DFT results

formula	case	method	remark	maximum ionic displacement relative to the ideal sites [Å]
α-PbO2-structured TiO2 with 2 Lu replacing Ti and 1 vacant O site for every 8 formula units	stress-free P1 structure, lowest-energy arrangement identified	r2SCAN+rVV10	not checked against measurements; the α-PbO2-type cell is probably only metastable; the α-PbO2-type cell may be better seen as another phase, as it has trigonal-prismatic sites; the α-PbO2-type cell is partly reconstructed; the α-PbO2-type cell's phonons weren't tested	1.32